Simulation summary

Compound	Space group	Case	Theory	Remark	Result
scandium indium selenide (ScInSe2)	#160	P_Se (site 2 of 2), 1/14 substitution	LAK	doubtful: it includes the strain energy of another functional's geometry	substitution energy 1.49 eV
plutonium monosilicide	#62	Ge_Si, Ge doping level: 12.5%	PBEsol	-	lattice constant a 7.842 Å; lattice constant b 3.827 Å; lattice constant c 5.630 Å; mean distance from the doped site to its 2 nearest neighbours 2.471 Å; change in volume per atom 0.962 %
ScNi4Au intermetallic	#216	V_Au[0], calculated in a cell of 24 atoms	OFR2	-	density of states within about 0.4 eV of the Fermi level 1.065 states/eV per atom
Sc3Cu2Ga9 intermetallic	#12	-	vdW-DF2	-	density of states within about 0.4 eV of the Fermi level 0.371 states/eV per atom
AlIn5Ga6O18	P1	-	r²SCAN	-	median energy of the optical transitions 9.431 eV; energy of mixing from InGaO3 and AlGaO3 in the P61 structure 10.04 meV/atom
Cd4Te2SSe	Cm	-	Stillinger-Weber (force field)	-	volume 29.9 Å³/atom
BaSrUCoO6	F-43m	-	HSE06	-	formation energy -2.75 eV/atom
MnGa2S3Te	#1	Ga_Te[0], 35-site supercell, all Δμ = 0 relative to the elemental phases	r2SCAN+rVV10	doubtful: it includes the strain energy of another functional's geometry	formation energy 2.08 eV
Cs2TaBr2Cl2I2	#69	-	HSE06	-	volume 39.4 Å³/atom
NbPt2 intermetallic	#139	(110) slab, d_slab = 11.9 Å	rVV10	-	work function 5.07 eV
lanthanum scandium aluminum oxide (La2ScAlO6)	#146	Al_i[0], 30-site supercell, all Δμ = 0 relative to the elemental phases	vdW-DF-C09	doubtful: it includes the strain energy of another functional's geometry	formation energy 2.15 eV
Ca3Mg2Ag intermetallic	#12	-	r²SCAN	-	density of states within about 0.4 eV of the Fermi level 0.738 states/eV per atom
cubic trivanadium silicide	-	Mg_Si, 1/8 substitution	PBEsol	-	density of states within about 0.4 eV of the Fermi level 1.245 states/eV per atom
Ba2CuZn intermetallic	#160	-	PBEsol	-	formation energy -0.11 eV/atom
WMo4S4Se6	#8	two-dimensional structure, 2 ML	rVV10	doubtful	ionization potential 5.53 eV
Zr2Pd2InSb	I-42d	Co substituting for Pd, 1 in 8	PET-OMat-S (machine-learned potential)	-	substitution energy 0.56 eV
vanadium cadmium chloride (V2CdCl6)	#12	Nb_V, 1/6 substitution	PBEsol	not the ground state; doubtful: it includes the strain energy of another functional's geometry	substitution energy 0.96 eV
L12 Ni3Sn	-	Al_Sn, 1/8 substitution	PBEsol	-	density of states within about 0.4 eV of the Fermi level 0.919 states/eV per atom
Mg8Au3Bi2 intermetallic	#65	V_Mg[0] (11-fold site), calculated in a cell of 26 atoms	r²SCAN	-	mean outward shift of the defect site's first shell of neighbours -0.047 Å; largest shift of a host atom 0.177 Å
germanium(IV) selenide	#122	Sn_Se, 1/32 substitution	HSE06	-	lattice constant a 5.990 Å; lattice constant c 9.609 Å; mean distance from the doped site to its 2 nearest neighbours 2.829 Å; change in volume per atom 0.161 %
CsCl-type PdIn	-	Sc_In, 1/16 substitution	AM05	-	density of states within about 0.4 eV of the Fermi level 0.385 states/eV per atom
Mg2RuPt9 intermetallic	#123	Ir_Pt (site 3 of 4), 1/18 substitution	PBEsol	-	density of states within about 0.4 eV of the Fermi level 0.949 states/eV per atom
Sc2Pd5Al intermetallic	#55	La_Sc, 1/8 substitution	HSE06	-	substitution energy 1.09 eV
YCuBC	#129	-	HISS	-	density of states within about 0.2 eV of the Fermi level 0.184 states/eV per atom